Task: estimate the r²SCAN+rVV10 result for Mg/Ta co-doped tetragonal HfO2 (P42/nmc) with 6.25% Mg and 12.5% Ta on the cation sites (unstressed, disorder represented by a single Hf26Ta4Mg2O64 quasirandom cell) (remark: the tetragonal cell is distorted, and is tetragonal only on average).
Answer: ECN of O 3.2 and mean bond length around O 2.108 Å

Q: What does one-shot HSE06 on r²SCAN+rVV10 orbitals and geometries give for free-standing wz-ZnO(10-10) (bulk space group P6_3mc, thickness of 6 cation layers) (2×1 supercell, 2 HF adsorbed on each surface per 34 Å² cell) (remark: not checked against measurements; sensitive to the arrangement of H; the k-mesh can miss a band edge)?
A: The EA (bulk band edge, mean of both faces) is 6.55 eV.

Q: What does HSE06 on r²SCAN geometries give for an O atom (bonded to 3 In; to 4 In without the defect; 3.66 Å from the defect) at interstitial H (charge +1; as a hydroxyl; nearest metals In at 2.5 Å, In at 2.6 Å, In at 2.7 Å, In at 2.7 Å and In at 2.7 Å) in non-crystalline In2O3 (remark: such values missed their lab check; a learned potential made the glass)?
A: The oxygen-17 quadrupolar coupling C_Q is 5.67 MHz.

Q: What does r²SCAN-D4//ωB97X-D3(BJ) give for the gas-phase ion-pair formation e⁻ + Si(NEt2)(OMe)3 → Si(NEt2)(OMe)2⁺ + OCH3⁻ + e⁻ (remark: not checked against measurements)?
A: The reaction threshold energy from thermochemistry at 0 K is 9.13 eV.

Task: estimate the HSE06-D3(BJ)//r²SCAN+rVV10 result for tetrakis(dimethylamido)hafnium adsorbed on a full inhibitor layer of pivalic acid (bound by tBuCOOH + OH* → C5H9O2* + H2O; 3.3 per nm²) on amorphous HfO2 film surface with an areal OH density of 6.7/nm² (1.19 nm² supercell) (remark: not checked against measurements; one patch of a glass that a learned potential made).
Answer: molecular adsorption energy (negative if bound) -0.66 eV

Task: estimate the r2SCAN result for a substitutional S impurity adjacent to Ni at an interstitial site in Si (elemental silicon) (net spin moment: 1 μB for charge +1, 0 μB for charge 0, metastable defect configuration for charge +1) (remark: it has rearranged away from the named sites; such values missed their lab check).
Answer: lattice relaxation energy in charge state +1, starting from the relaxed structure of charge state 0 0.16 eV, Huang–Rhys factor in charge state +1, starting from the geometry of charge state 0 12, effective phonon energy at charge +1, +1/0 configuration coordinate 13 meV, lattice relaxation energy in charge state 0, starting from the relaxed structure of charge state +1 0.18 eV, Huang–Rhys factor in charge state 0, starting from the geometry of charge state +1 11 and effective phonon energy at charge 0, +1/0 configuration coordinate 16 meV

Task: estimate the r2SCAN result for a Ga atom (bonded to 4 O; 3.47 Å from the defect) at interstitial H (charge -1; as H on metal; nearest metals Zn at 1.6 Å, Zn at 1.7 Å, Zn at 3.2 Å, Zn at 3.2 Å and Zn at 3.2 Å) in amorphous Ga-Zn oxide (Ga:Zn = 1:5) (remark: not checked against measurements; a learned potential made the glass; usually not the lowest form at this charge; without the cell's charged background, about 0.2 eV higher per unit of positive charge; with the core hole its sign may differ).
Answer: initial-state Ga 1s core-level binding energy shift relative to the Ga average in the defect-free film 0.12 eV and initial-state Ga 1s core-level binding energy shift relative to the same atom in the defect-free structure -0.03 eV

Task: estimate the optB88-vdW//rev-vdW-DF2 result for the reaction Ru(cymene)(tmm)* → Ru(cymene)* + tmm* on Ru(0001) precovered with 10.1 H per nm² (1.59 nm² cell, cymene: p-cymene, tmm: trimethylenemethane) (remark: the same calculation in rev-vdW-DF2 missed its lab check on clean surfaces' barriers; the search may have missed a lower arrangement of the layer; the path may rise further; any barrier to entering the layer is left out; only an estimate, as no saddle converged).
Answer: apparent activation barrier, referenced to the gas-phase reactant -1.18 eV

Q: What does B2GP-PLYP-D3(BJ)//ωB97X-D3(BJ) give for gaseous Pt(MeCp) (name: (methylcyclopentadienyl)platinum) (remark: not checked against measurements; includes a large, rough spin-orbit shift)?
A: The vertical detachment energy of the rearranged anion is 1.97 eV.

Task: estimate the ωB97X-D3(BJ) result for gaseous W(CO)5⁻ (doublet, anion of: pentacarbonyltungsten).
Answer: net atomic charge of tungsten in the Hirshfeld scheme -0.07 e, least positive Hirshfeld partial charge among the CO ligands -0.22 e, highest net charge on an individual carbonyl ligand from Hirshfeld population analysis -0.18 e, unpaired spin population on tungsten from Hirshfeld analysis 0.37, lowest integrated Hirshfeld spin density on a single carbonyl ligand -0.06 and highest integrated spin density on one carbonyl ligand (Hirshfeld partitioning) 0.17

Q: What does HSE06//r²SCAN+rVV10 give for the reaction O(surface) + 2 HF(g) → 2 F(surface) + H2O(g) on rearranged fluorinated m-ZrO2(-111) with surface F, after 2.3 O/nm² are each replaced by 2 F (1.33 nm² surface cell) (remark: not checked against measurements; a rebuilt layer, which a real surface needn't reach)?
A: The average ΔE of reaction over the coverage range from zero to the present coverage is -1.25 eV and the average ΔE of reaction over the coverage range from 1.5 per nm² to the present coverage is -1.21 eV.

Task: estimate the HISS result for Cu replacing Ga near the interface of an amorphous Al2O3 layer on amorphous InGaZnO4 (distance from interface 1 into the amorphous InGaZnO4: 1.9 Å) (remark: one site in one model; includes a wider rearrangement of the stack; its depth differs with its charge; the same calculation in HSE06 missed its lab check).
Answer: (+2/0) charge transition level above the VBM of amorphous InGaZnO4 1.80 eV

Task: estimate the HSE06 result for a Si atom (bonded to 3 O at 1.60 to 1.64 Å and 1 Si at 2.38 Å; 1.3 Å from the defect's centre; 2.2 Å into the amorphous SiO2 from the interface) at an O vacancy (charge 0; 2.2 Å into the amorphous SiO2 from the interface) in a stack of SiO2-on-silicon system with (111) substrate orientation (remark: one small model of the interface).
Answer: ground-state IAO charge of Si 1.36 e

Q: What does LDA give for perovskite-type CaTiO3 with 1 Ca atom and 1 O atom removed from a cell of 8 formula units (most stable configuration found, stress-free, Pm symmetry, pseudocubic setting (a ≤ b ≤ c)) (remark: the same calculation in r2SCAN+rVV10 missed its lab check; functionals give different space groups; the cell is polar, so this may be a frozen ferroelectric's response)?
A: The a-axis soft-mode frequency is 98 cm^-1, the b-axis soft-mode frequency is 236 cm^-1, the frequency of the soft mode polarized along c is 65 cm^-1, the ratio of the soft-mode dielectric strength to the ionic permittivity along a is 0.22, the relative contribution of the soft mode to the lattice dielectric constant along b is 0.27 and the proportion of the ionic dielectric response along c arising from the soft phonon is 0.85.

Q: What does r²SCAN with semicore states give for the 78 O atoms in non-crystalline In-Zn oxide of metal composition In:Zn = 1:5 (defect-free, melt-quenched sample 1) (remark: such values missed their lab check; a learned potential made the glass)?
A: The mean absolute C_Q(¹⁷O) (all sites) is 2.39 MHz, the average magnitude of C_Q(¹⁷O) for the 6 O atoms bonded to 3 metals is 3.70 MHz, the average magnitude of C_Q(¹⁷O) for the 67 O atoms bonded to 4 metals is 2.31 MHz and the average magnitude of C_Q(¹⁷O) for the 5 O atoms bonded to 5 metals is 1.93 MHz.

Task: estimate the LDA on r²SCAN+rVV10 geometries result for a vacancy on the O sublattice at the 180° ferroelectric domain wall on (010) in polar orthorhombic (Pca2₁) Hf0.5Zr0.5O2 (X2^- mode changes sign across the DW, polar layers unshifted (locally Pbca), [001] layered cation ordering, q = +1, O_4c site at (0.25, 0.25, 0.25) in the nonpolar reference cell, 1 defect/53 Å² of DW, DW motion by O shifts across the cation plane) (remark: not checked against measurements; uncorrected for its images' field, which can attract the wall).
Answer: easier-direction activation barrier for a domain-wall step across the defect 0.926 eV, activation energy for the domain wall to step through the defect (harder direction) 0.946 eV, largest overall uphill energy for the domain wall to get past the defect, easier of the two directions 0.942 eV and overall energy barrier for the domain wall to pass the defect, harder direction 0.964 eV

Task: estimate the HSE06 on r²SCAN geometries result for an O atom (neighbours Ga at 1.83 Å (which has 4 O), Ga at 1.89 Å (4 O), Ga at 1.92 Å (4 O); 2.22 Å from the defect) at an O vacancy (charge +2; the missing O was bonded to 3 Ga; nearest metals Ga at 2.0 Å, Ga at 2.1 Å, Ga at 2.2 Å, Ga at 2.9 Å and Ga at 3.5 Å) in amorphous oxide with a metal composition of In:Ga:Zn = 1:4:1 (remark: such values missed their lab check; a learned potential made the glass; includes a lasting rearrangement of the glass).
Answer: oxygen-17 quadrupolar coupling C_Q 6.84 MHz and quadrupole asymmetry parameter η 0.21

Task: estimate the r2SCAN result for an O atom (bonded to 1 In and 2 Zn; 3.86 Å from the defect) at interstitial H (charge -1; as H on metal; nearest metals Zn at 1.7 Å, Zn at 1.8 Å, In at 2.2 Å, Zn at 3.3 Å and Zn at 3.3 Å) in non-crystalline In-Zn oxide of metal composition In:Zn = 1:1 (remark: such values missed their lab check; a learned potential made the glass; usually not the lowest form at this charge; includes a lasting rearrangement of the glass).
Answer: oxygen-17 quadrupolar coupling C_Q 4.00 MHz and quadrupole asymmetry parameter η 0.87

Q: What does r2SCAN give for 16.7 cation% B-doped layered hexagonal AlN (buckling suppressed, dopants filling complete columns parallel to c) (σ = 0, Al40B8N48 supercell) (remark: not checked against measurements)?
A: The lattice constant a is 3.143 Å and the lattice constant c is 4.309 Å.

Q: What does HSE06 (partly with r²SCAN force constants) + T-matrix and Boltzmann transport give for In at the Si position in beta-trisilicon tetranitride (space group P6_3/m) (-1 charge state, 1 × 10²⁰ defects per cm³, excluding scattering by free carriers, isotropic average) (remark: the same calculation in r2SCAN missed its lab check on dopants that give free carriers; may not be converged in the phonon mesh; this method makes the pure crystal's conductivity far too high)?
A: The phonon thermal conductivity at 300 K with the defect's mass mismatch but unchanged force constants is 87.6 W m-1 K-1.

Task: estimate the DD-PBE0 on HSE06 geometries result for Fe at the Ti position in rutile titanium(IV) oxide (charge 0, spin 2, about D2h symmetry).
Answer: sum of Fe atomic spin populations 3.41 electrons, sum of O atomic spin populations 0.48 electrons and sum of Ti atomic spin populations 0.11 electrons

Q: What does transition-state theory on RPBE//r²SCAN+rVV10 give for the reaction CH4(g) → CH3* + H* (dissociative adsorption; CH3 goes to the Ga rest atom and H to the Ga adatom) at an adatom and the nearest rest atom (bare Ga and bare Ga) on clean GaN(0001) surface with gallium adatoms in a (2×2) arrangement (1.05 nm² surface cell) (remark: r2SCAN+rVV10 missed its lab check on barriers)?
A: The log₁₀ of the rate of crossing the barrier from the gas, per free site, in s⁻¹, at p = 1 Torr and T = 700 °C is -4.9, the log₁₀ of the rate of crossing the barrier from the gas, per free site, in s⁻¹, at p = 1 Torr and T = 900 °C is -3.4 and the log₁₀ of the rate of crossing the barrier from the gas, per free site, in s⁻¹, at p = 1 Torr and T = 1100 °C is -2.3.

Task: estimate the r2SCAN result for N migration by the interstitial mechanism in Ti (space group P63/mmc) (at the highest saddle for diffusion in three dimensions, N next to 6 Ti) (remark: rough, from a coarse k-mesh).
Answer: defect relaxation volume 6.0 Å³

Task: estimate the harmonic transition-state theory on r²SCAN+rVV10//rev-vdW-DF2 result for the step Ta(CH3O)5* + H* → Ta(CH3O)4* + CH3OH* on TaSi2(10-12) with Si termination (remark: the same calculation in rev-vdW-DF2 missed its lab check on barriers; the saddle is only one stage's, and another may be higher; DFT didn't follow the whole path).
Answer: log₁₀(k1/s⁻¹), forward step, per site with θ = 1 for each adsorbed reactant, T = 200 °C -5.6, log₁₀(k1/s⁻¹), forward step, per site with θ = 1 for each adsorbed reactant, T = 300 °C -2.4, log₁₀(k1/s⁻¹), forward step, per site with θ = 1 for each adsorbed reactant, T = 400 °C -0.2 and common logarithm of the rate constant of the back reaction in s⁻¹ per site, at 300 °C and unit coverages 0.0